Q: What does DD-r²SCAN give for the N$_{O}$ defect in B4 ZnO (spin magnetic moments of 2 and 1 μB in charge states +3 and +2, respectively) (remark: one charge is never the lowest (negative U); such values missed their lab check)?
A: The lattice relaxation energy in charge state +3, starting from the relaxed structure of charge state +2 is 1.27 eV, the Huang–Rhys factor for lattice relaxation after the charge-state change +2 → +3, evaluated in charge state +3 is 43, the 1D effective phonon energy ħΩ, charge +3, +3/+2 CCD is 27 meV, the lattice relaxation energy in charge state +2, starting from the relaxed structure of charge state +3 is 1.43 eV, the Huang–Rhys factor for lattice relaxation after the charge-state change +3 → +2, evaluated in charge state +2 is 45 and the 1D effective phonon energy ħΩ, charge +2, +3/+2 CCD is 29 meV.

Task: estimate the LAK + Boltzmann transport with a constant relaxation time result for BaTl$_{4}$ (C2/m) (r2SCAN-relaxed structure, b < c < a) (remark: the same calculation in r2SCAN missed its lab check on Hall coefficients for a constant mean free path).
Answer: ordinary Hall coefficient R$_{0}$ in the weak-field limit at 295 K, averaged over directions (negative for electron-like carriers) 1.71 ×10⁻¹⁰ m³/C